First-principles data

[HSEsol] MgTe2O5 in Pnma: computed band gap = 4.06 eV
[r2SCAN] Cu2ZnSiS4 in Pc: shear modulus = 39 GPa, Young's modulus = 101 GPa
[HSE06] CsBaLa3Sb2Se3 in R3m: computed band gap = 0.76 eV
[G0W0@r²SCAN] Zn3MoN4 in Pmn21: least direct gap by G0W0 from r2SCAN = 3.58 eV, excess of the least direct gap over the band gap by G0W0 from r2SCAN = 0.24 eV